Calculations on beryllium cadmium selenide (BeCd4Se5) (space group I-4) with PBEsol (remark: doubtful) yield a mean electronic dielectric constant ε∞ of 7.525, a lattice thermal conductivity at room temperature, averaged over x, y and z of 4.412 W/mK, a κ_lat ⊥ c at room temperature of 4.545 W/mK, a κL,c(300 K) of 4.145 W/mK, an average lattice thermal conductivity of the isotopically pure crystal at room temperature of 4.479 W/mK and an isotropically averaged refractive index n(λ → ∞) of 2.743. With r2SCAN+D3(BJ)-ATM, we obtain for BiMgAsO4 (space group Cm) a mean electronic dielectric constant ε∞ of 4.506 and an isotropically averaged refractive index n(λ → ∞) of 2.123.